Computed values

When the orthorhombic Ca2 Ge2 In1 Li1 (101) surface in Pnma (terminated by Li over LiGe, from the bulk band edges) is calculated with hybrid DFT (HSE06), the E_vac − E_VBM is 2.88 eV.
We ran hybrid DFT (HSE06) on the orthorhombic Hg2 S3 Zn1 (010) surface in Cmc2_1 (terminated by S over Hg2ZnS2, from the bulk band edges) and found that its E_vac − E_VBM is 6.35 eV.